Relaxed structures from a DFT study of Te on Ge's site at the 90° Shockley partial in Ge (Fd-3m)

They can include metastable forms and reference structures, such as a clean host or a free molecule. Learned potentials proposed many of the starting structures, and made any amorphous part.

The defect in the dipole's cell (Ge575Te), relaxed in r2SCAN:
576
Lattice="19.6782 -19.7375 0.0104 21.9969 19.7375 -0.0297 0 0 16.0607" pbc="T T T"
Ge 20.508 -16.855 0.013
Ge 22.789 -16.022 0.012
Ge 22.696 -13.566 0.008
Ge 15.758 -13.533 0.007
Ge 18.072 -12.722 0.008
Ge 24.975 -12.706 0.006
Ge 11.02 -10.266 0.007
Ge 18.029 -10.255 0.007
Ge 24.94 -10.268 0.002
Ge 20.348 -9.448 0.004
Ge 20.368 -6.986 0.005
Ge 27.248 -7.024 -0.007
Ge 22.689 -6.173 0.001
Ge 29.561 -6.241 0.012
Ge 8.611 -6.137 0.005
Ge 15.736 -6.145 0
Ge 29.565 -3.807 0.008
Ge 36.309 -3.784 -0.013
Ge 15.832 -3.679 0
Ge 22.784 -3.71 0.002
Ge 3.822 -2.877 0.018
Ge 18.203 -2.873 0.001
Ge 25.112 -2.898 -0.01
Ge 18.52 -0.422 0.009
Ge 1.123 0.416 0.031
Ge 20.854 0.419 -0.011
Ge 28.285 2.793 -0.007
Ge 7.677 2.915 -0.006
Ge 21.163 2.87 0
Ge 35.571 2.879 -0.012
Ge 14.364 3.019 0.016
Ge 23.515 3.697 -0.002
Ge 16.666 3.766 0.003
Ge 30.679 6.117 0.005
Ge 16.727 6.202 0.007
Ge 23.623 6.16 -0.003
Ge 19.033 7.007 -0.002
Ge 25.967 6.967 -0.001
Ge 33.028 6.976 -0.013
Ge 25.991 9.439 -0.006
Ge 12.161 9.45 -0.013
Ge 19.05 9.456 0.001
Ge 14.458 10.253 0.025
Ge 21.354 10.282 -0.007
Ge 28.321 10.266 0
Ge 21.312 12.74 -0.009
Ge 28.289 12.743 -0.01
Ge 16.711 13.516 -0.01
Ge 23.618 13.563 -0.013
Ge 23.516 16.024 -0.013
Ge 18.882 16.844 -0.013
Ge 3.489 -0.414 0.081
Ge 7.948 0.448 0.071
Ge 30.706 3.629 0.069
Ge 14.426 12.687 0.06
Ge 31.853 -2.988 0.167
Ge 13.925 0.643 0.274
Ge 32.487 -0.632 0.625
Ge 11.606 0.649 1.303
Ge 34.766 -0.584 1.763
Ge 11.048 3.001 1.841
Ge 12.199 -6.072 1.94
Ge 12.231 -3.569 1.873
Ge 24.334 0.404 1.94
Ge 8.719 7.058 1.938
Ge 17.053 -16.843 2.018
Ge 19.346 -16.015 2.022
Ge 19.235 -13.56 2.017
Ge 26.127 -13.534 1.999
Ge 14.587 -12.684 2.016
Ge 21.535 -12.747 2.014
Ge 21.486 -10.296 2.011
Ge 28.375 -10.26 1.984
Ge 14.552 -10.215 2.006
Ge 23.784 -9.481 2.013
Ge 30.69 -9.509 2.004
Ge 9.846 -9.422 2.02
Ge 16.878 -9.411 2.019
Ge 30.674 -7.091 2.014
Ge 23.785 -7.043 2.01
Ge 9.844 -6.915 2.009
Ge 16.894 -6.945 2.021
Ge 26.086 -6.262 2.005
Ge 19.232 -6.149 2.017
Ge 26.121 -3.834 2.002
Ge 5.028 -3.687 2.032
Ge 19.328 -3.687 2.021
Ge 28.427 -3.14 2.037
Ge 35.198 -2.988 2.008
Ge 21.673 -2.87 2.01
Ge 7.35 -2.825 2.041
Ge 14.676 -2.811 1.987
Ge 28.512 -0.744 1.963
Ge 21.963 -0.417 1.991
Ge 17.491 0.427 2.039
Ge 39.362 0.429 1.986
Ge 4.267 2.884 2.014
Ge 17.726 2.883 2.015
Ge 24.675 2.857 1.993
Ge 32.043 2.903 2.041
Ge 27.077 3.635 1.986
Ge 20.05 3.705 2.01
Ge 6.512 3.763 1.979
Ge 34.358 3.755 1.979
Ge 13.277 3.896 1.997
Ge 27.151 6.123 1.995
Ge 20.154 6.163 2.006
Ge 34.27 6.215 1.989
Ge 13.305 6.3 2.011
Ge 29.511 6.934 2.026
Ge 15.613 7.035 2.015
Ge 22.476 6.991 2.003
Ge 29.515 9.437 2.006
Ge 15.613 9.462 2.027
Ge 22.505 9.455 2.003
Ge 17.905 10.282 2.008
Ge 24.827 10.276 1.999
Ge 17.862 12.726 2.007
Ge 24.795 12.744 1.998
Ge 20.148 13.559 2
Ge 27.114 13.582 1.999
Ge 20.042 16.011 1.993
Ge 22.323 16.848 1.992
Ge 22.01 19.311 2.002
Ge 32.959 -6.286 2.105
Ge 32.943 -3.859 2.147
Ge 15.177 -0.382 2.084
Ge 4.665 0.433 2.087
Ge 7.08 -0.355 2.196
Te 30.854 0.392 2.464
Ge 11.74 -0.354 3.608
Ge 35.761 0.402 3.843
Ge 11.126 -2.76 3.909
Ge 38.17 -0.426 3.937
Ge 27.618 0.354 3.949
Ge 9.892 3.849 3.862
Ge 9.877 6.271 3.922
Ge 20.516 -16.851 4.03
Ge 22.795 -16.014 4.031
Ge 15.75 -13.555 4.019
Ge 22.691 -13.566 4.024
Ge 18.066 -12.737 4.026
Ge 24.979 -12.742 4.018
Ge 11.021 -10.272 4.025
Ge 18.029 -10.271 4.022
Ge 24.932 -10.302 4.017
Ge 20.347 -9.461 4.022
Ge 27.226 -9.492 4.003
Ge 13.35 -9.402 4.006
Ge 27.214 -7.07 4.015
Ge 20.369 -6.999 4.021
Ge 13.355 -6.904 3.985
Ge 29.529 -6.354 4.027
Ge 22.685 -6.181 4.019
Ge 15.717 -6.116 4.027
Ge 8.681 -6.049 4.028
Ge 29.535 -3.958 4.047
Ge 36.319 -3.763 4.036
Ge 22.777 -3.723 4.017
Ge 15.786 -3.638 4.035
Ge 8.665 -3.529 4.022
Ge 3.793 -2.887 4.029
Ge 18.18 -2.857 4.03
Ge 25.095 -2.913 4.012
Ge 25.31 -0.451 3.994
Ge 3.47 -0.424 4.036
Ge 1.143 0.424 4.011
Ge 20.871 0.417 4.036
Ge 28.247 2.787 3.99
Ge 14.3 2.908 3.981
Ge 21.175 2.871 4.014
Ge 35.527 2.884 3.975
Ge 7.625 3.014 4.014
Ge 30.712 3.595 4.044
Ge 16.613 3.713 4.018
Ge 23.528 3.694 4.001
Ge 37.846 3.711 3.997
Ge 30.688 6.092 4.049
Ge 16.705 6.166 4.02
Ge 23.635 6.163 4.004
Ge 19.015 6.984 4.012
Ge 25.982 6.974 3.998
Ge 33.033 6.967 4.004
Ge 12.165 7.065 4.016
Ge 19.039 9.437 4.011
Ge 12.154 9.482 4.024
Ge 26.01 9.456 4.001
Ge 14.465 10.243 4.042
Ge 21.343 10.27 4.01
Ge 28.347 10.298 4.008
Ge 21.303 12.728 4.007
Ge 28.337 12.795 4.001
Ge 16.712 13.529 4.022
Ge 23.606 13.552 4.003
Ge 23.497 16.01 3.998
Ge 18.888 16.857 3.997
Ge 18.498 -0.406 4.088
Ge 14.035 0.448 4.063
Ge 14.445 12.665 4.077
Ge 31.781 -3.085 4.188
Ge 8.048 0.626 4.301
Ge 31.165 -0.807 4.901
Ge 10.358 0.638 5.343
Ge 28.819 -0.689 5.79
Ge 34.886 -0.447 5.949
Ge 39.348 0.419 5.944
Ge 10.927 2.978 5.871
Ge 17.038 -16.851 6.037
Ge 19.337 -16.023 6.041
Ge 19.234 -13.563 6.037
Ge 26.126 -13.519 6.041
Ge 14.565 -12.728 6.026
Ge 21.536 -12.745 6.035
Ge 14.531 -10.251 6.012
Ge 21.492 -10.29 6.032
Ge 28.384 -10.274 6.005
Ge 23.794 -9.471 6.025
Ge 30.685 -9.483 6.044
Ge 9.843 -9.428 6.033
Ge 16.863 -9.44 6.026
Ge 16.887 -6.972 6.023
Ge 23.802 -7.026 6.028
Ge 9.844 -6.926 6.033
Ge 19.226 -6.168 6.027
Ge 26.106 -6.233 6.024
Ge 12.192 -6.079 6.008
Ge 26.143 -3.802 6.027
Ge 5.009 -3.709 6.026
Ge 19.329 -3.707 6.027
Ge 12.217 -3.578 5.985
Ge 28.444 -3.073 6.024
Ge 21.673 -2.882 6.027
Ge 35.157 -2.919 6.023
Ge 7.311 -2.821 6.019
Ge 21.967 -0.43 6.04
Ge 24.297 0.413 6.023
Ge 4.273 2.896 6.028
Ge 17.712 2.877 6.029
Ge 24.662 2.862 6.009
Ge 13.238 3.74 5.998
Ge 20.046 3.7 6.019
Ge 27.054 3.657 5.982
Ge 34.327 3.684 6.018
Ge 6.524 3.786 6.043
Ge 27.139 6.136 6.006
Ge 13.273 6.184 6.007
Ge 20.151 6.161 6.019
Ge 34.242 6.161 6.01
Ge 8.735 7.034 5.959
Ge 15.579 6.989 6.029
Ge 22.477 6.982 6.013
Ge 29.49 6.959 6.028
Ge 15.596 9.429 6.046
Ge 22.503 9.446 6.014
Ge 29.508 9.452 6.02
Ge 17.896 10.25 6.019
Ge 24.826 10.263 6.011
Ge 17.864 12.695 6.016
Ge 24.788 12.731 6.008
Ge 20.144 13.558 6.013
Ge 27.105 13.563 6.007
Ge 20.047 16.017 6.008
Ge 22.331 16.851 6.007
Ge 22.033 19.318 5.983
Ge 30.676 -7.066 6.057
Ge 32.975 -6.291 6.1
Ge 14.629 -2.807 6.068
Ge 6.799 -0.384 6.129
Ge 4.496 0.43 6.068
Ge 17.32 0.434 6.097
Ge 31.996 2.824 6.094
Ge 32.949 -3.872 6.161
Ge 14.895 -0.342 6.203
Ge 32.619 0.417 6.433
Ge 10.226 -0.388 7.622
Ge 10.845 -2.798 7.916
Ge 27.91 0.343 7.882
Ge 36.029 0.39 7.927
Ge 9.895 3.836 7.912
Ge 20.514 -16.854 8.048
Ge 22.794 -16.019 8.045
Ge 15.743 -13.556 8.041
Ge 22.702 -13.562 8.041
Ge 18.061 -12.732 8.044
Ge 24.98 -12.7 8.039
Ge 11.01 -10.286 8.042
Ge 18.023 -10.266 8.04
Ge 24.948 -10.259 8.036
Ge 20.344 -9.451 8.039
Ge 13.346 -9.446 8.022
Ge 27.25 -9.446 8.012
Ge 13.374 -6.958 7.999
Ge 20.368 -6.989 8.04
Ge 27.263 -7.007 8.03
Ge 15.727 -6.154 8.032
Ge 22.691 -6.17 8.037
Ge 8.608 -6.137 8.036
Ge 36.312 -3.791 8.01
Ge 8.522 -3.663 8.027
Ge 15.826 -3.685 8.034
Ge 22.788 -3.709 8.039
Ge 3.819 -2.876 8.049
Ge 18.197 -2.877 8.034
Ge 25.118 -2.888 8.032
Ge 18.515 -0.424 8.043
Ge 25.492 -0.442 7.969
Ge 38.333 -0.43 7.985
Ge 20.848 0.418 8.024
Ge 28.218 2.809 7.98
Ge 35.534 2.833 8.027
Ge 7.678 2.915 8.025
Ge 21.166 2.869 8.028
Ge 14.365 3.019 8.047
Ge 30.63 3.585 8.046
Ge 23.52 3.696 8.019
Ge 37.837 3.716 8.024
Ge 16.668 3.768 8.035
Ge 30.658 6.091 8.032
Ge 16.727 6.204 8.038
Ge 23.623 6.159 8.024
Ge 9.871 6.256 7.967
Ge 33.005 6.945 8.014
Ge 12.17 7.027 8.011
Ge 19.033 7.009 8.029
Ge 25.969 6.96 8.017
Ge 12.163 9.445 8.022
Ge 25.991 9.434 8.021
Ge 19.049 9.458 8.032
Ge 21.353 10.282 8.023
Ge 28.32 10.262 8.029
Ge 21.311 12.74 8.021
Ge 28.288 12.741 8.02
Ge 16.716 13.51 8.017
Ge 23.617 13.562 8.019
Ge 23.514 16.023 8.017
Ge 18.885 16.839 8.014
Ge 29.571 -6.209 8.054
Ge 29.6 -3.765 8.066
Ge 3.489 -0.414 8.113
Ge 1.123 0.416 8.064
Ge 7.947 0.448 8.103
Ge 14.461 10.245 8.059
Ge 14.434 12.676 8.097
Ge 31.907 -2.985 8.187
Ge 13.925 0.644 8.304
Ge 32.473 -0.638 8.71
Ge 11.606 0.65 9.333
Ge 34.783 -0.623 9.758
Ge 12.228 -3.571 9.903
Ge 11.049 3 9.872
Ge 17.053 -16.848 10.049
Ge 19.241 -13.555 10.047
Ge 26.131 -13.532 10.03
Ge 14.511 -12.786 10.046
Ge 21.543 -12.733 10.045
Ge 14.503 -10.289 10.038
Ge 21.504 -10.276 10.042
Ge 28.38 -10.258 10.015
Ge 16.842 -9.459 10.049
Ge 30.693 -9.505 10.035
Ge 23.806 -9.445 10.044
Ge 30.682 -7.087 10.044
Ge 23.828 -6.995 10.042
Ge 9.841 -6.919 10.039
Ge 19.214 -6.169 10.048
Ge 26.137 -6.18 10.036
Ge 12.194 -6.075 9.97
Ge 26.223 -3.727 10.038
Ge 35.21 -3.013 10.039
Ge 21.663 -2.877 10.042
Ge 14.671 -2.812 10.017
Ge 28.793 -0.462 10.003
Ge 21.956 -0.422 10.025
Ge 24.327 0.404 9.978
Ge 39.356 0.423 10.019
Ge 4.272 2.885 10.044
Ge 17.73 2.883 10.046
Ge 24.665 2.857 10.023
Ge 34.18 3.541 10.022
Ge 27.061 3.641 10.017
Ge 20.056 3.706 10.041
Ge 6.516 3.764 10.01
Ge 13.279 3.895 10.028
Ge 27.138 6.124 10.024
Ge 34.166 6.064 10.018
Ge 20.156 6.164 10.036
Ge 13.307 6.298 10.042
Ge 15.615 7.034 10.048
Ge 22.478 6.99 10.033
Ge 8.722 7.059 9.969
Ge 29.509 9.433 10.036
Ge 22.504 9.454 10.032
Ge 17.905 10.284 10.041
Ge 24.828 10.27 10.029
Ge 17.86 12.729 10.041
Ge 24.794 12.74 10.029
Ge 20.148 13.558 10.032
Ge 27.111 13.583 10.028
Ge 20.039 16.009 10.024
Ge 22.32 16.847 10.023
Ge 22.007 19.31 10.034
Ge 19.347 -16.012 10.053
Ge 9.84 -9.428 10.05
Ge 16.871 -6.979 10.051
Ge 32.965 -6.282 10.136
Ge 5.025 -3.687 10.061
Ge 19.316 -3.702 10.052
Ge 28.535 -2.924 10.077
Ge 7.347 -2.825 10.072
Ge 15.175 -0.382 10.115
Ge 4.664 0.433 10.12
Ge 17.488 0.428 10.071
Ge 31.717 2.77 10.127
Ge 29.497 6.928 10.055
Ge 15.615 9.461 10.062
Ge 32.946 -3.857 10.196
Ge 7.079 -0.356 10.227
Ge 31.084 0.363 10.438
Ge 11.741 -0.354 11.636
Ge 11.125 -2.758 11.938
Ge 35.745 0.364 11.867
Ge 9.893 3.849 11.893
Ge 15.734 -13.574 12.047
Ge 24.984 -12.733 12.046
Ge 18.023 -10.279 12.05
Ge 24.941 -10.29 12.045
Ge 20.344 -9.46 12.048
Ge 27.233 -9.475 12.028
Ge 13.337 -9.418 12.035
Ge 20.371 -6.999 12.048
Ge 27.23 -7.048 12.04
Ge 13.348 -6.914 12.012
Ge 29.54 -6.317 12.044
Ge 22.69 -6.171 12.046
Ge 22.788 -3.715 12.043
Ge 25.108 -2.891 12.037
Ge 25.343 -0.434 12.02
Ge 38.162 -0.432 11.972
Ge 1.139 0.424 12.044
Ge 27.659 0.376 11.982
Ge 35.496 2.839 12.004
Ge 14.302 2.908 12.011
Ge 21.178 2.87 12.048
Ge 7.627 3.013 12.044
Ge 16.615 3.713 12.048
Ge 23.533 3.694 12.041
Ge 37.819 3.694 12.014
Ge 23.634 6.162 12.037
Ge 9.879 6.27 11.952
Ge 33.005 6.938 12.036
Ge 19.016 6.985 12.043
Ge 25.983 6.968 12.038
Ge 12.167 7.063 12.045
Ge 19.039 9.438 12.043
Ge 26.01 9.452 12.034
Ge 21.343 10.27 12.041
Ge 28.343 10.303 12.035
Ge 21.302 12.728 12.04
Ge 28.336 12.798 12.028
Ge 23.606 13.551 12.034
Ge 23.495 16.009 12.029
Ge 18.887 16.853 12.033
Ge 20.524 -16.849 12.057
Ge 22.801 -16.011 12.058
Ge 22.698 -13.561 12.051
Ge 18.055 -12.746 12.051
Ge 11.009 -10.291 12.052
Ge 15.709 -6.125 12.055
Ge 8.679 -6.047 12.056
Ge 29.564 -3.912 12.057
Ge 36.316 -3.763 12.08
Ge 15.781 -3.644 12.063
Ge 8.664 -3.528 12.05
Ge 3.792 -2.888 12.059
Ge 18.173 -2.861 12.059
Ge 3.467 -0.424 12.068
Ge 18.494 -0.408 12.117
Ge 14.035 0.449 12.093
Ge 20.865 0.417 12.066
Ge 28.176 2.807 12.064
Ge 30.65 6.097 12.098
Ge 16.707 6.166 12.052
Ge 12.157 9.48 12.052
Ge 14.465 10.248 12.076
Ge 14.441 12.673 12.114
Ge 16.711 13.53 12.06
Ge 31.789 -3.001 12.218
Ge 30.613 3.593 12.159
Ge 8.049 0.625 12.331
Ge 31.22 -0.648 12.742
Ge 10.359 0.638 13.372
Ge 28.908 -0.663 13.791
Ge 10.927 2.978 13.901
Ge 28.385 -10.272 14.03
Ge 14.532 -10.247 14.04
Ge 16.888 -6.97 14.05
Ge 26.112 -6.22 14.046
Ge 12.191 -6.076 14.035
Ge 26.16 -3.785 14.047
Ge 12.217 -3.577 14.011
Ge 28.46 -3.04 14.029
Ge 7.312 -2.821 14.048
Ge 34.876 -0.437 14.003
Ge 24.308 0.414 14.047
Ge 39.334 0.418 13.982
Ge 13.238 3.74 14.028
Ge 20.046 3.699 14.05
Ge 34.333 3.692 14.045
Ge 13.273 6.184 14.038
Ge 34.244 6.167 14.039
Ge 8.736 7.036 13.985
Ge 22.477 6.982 14.046
Ge 22.503 9.445 14.046
Ge 29.505 9.465 14.048
Ge 24.826 10.262 14.042
Ge 24.789 12.731 14.038
Ge 20.143 13.559 14.046
Ge 27.105 13.563 14.037
Ge 20.047 16.018 14.043
Ge 22.33 16.852 14.039
Ge 22.024 19.319 14.016
Ge 17.039 -16.85 14.052
Ge 19.338 -16.023 14.059
Ge 19.234 -13.562 14.06
Ge 26.126 -13.518 14.068
Ge 14.567 -12.723 14.054
Ge 21.537 -12.743 14.059
Ge 21.494 -10.287 14.058
Ge 23.796 -9.466 14.051
Ge 30.686 -9.479 14.065
Ge 9.843 -9.425 14.06
Ge 16.865 -9.438 14.053
Ge 30.676 -7.062 14.071
Ge 23.808 -7.019 14.053
Ge 9.844 -6.923 14.058
Ge 32.965 -6.26 14.128
Ge 19.227 -6.166 14.053
Ge 5.01 -3.709 14.056
Ge 19.331 -3.705 14.051
Ge 21.674 -2.879 14.05
Ge 35.15 -2.909 14.07
Ge 14.629 -2.807 14.097
Ge 21.976 -0.427 14.063
Ge 4.496 0.43 14.097
Ge 17.319 0.433 14.126
Ge 4.274 2.897 14.057
Ge 17.713 2.876 14.059
Ge 24.664 2.865 14.06
Ge 27.055 3.66 14.078
Ge 6.524 3.787 14.072
Ge 27.136 6.139 14.058
Ge 20.152 6.161 14.05
Ge 15.579 6.99 14.06
Ge 29.481 6.98 14.078
Ge 15.596 9.431 14.077
Ge 17.896 10.252 14.052
Ge 17.862 12.696 14.052
Ge 32.929 -3.833 14.189
Ge 6.8 -0.385 14.159
Ge 14.894 -0.342 14.232
Ge 31.999 2.858 14.151
Ge 32.592 0.446 14.425
Ge 10.227 -0.388 15.651
Ge 10.848 -2.799 15.945
Ge 27.928 0.313 15.894
Ge 9.894 3.837 15.942
Ge 27.243 -9.458 16.038
Ge 13.381 -6.945 16.025
Ge 25.501 -0.449 15.992
Ge 38.315 -0.425 16.027
Ge 36.011 0.419 15.98
Ge 37.867 3.736 16.038
Ge 9.87 6.258 15.996
Ge 12.169 7.031 16.04
Ge 13.359 -9.427 16.05
Ge 8.524 -3.663 16.056
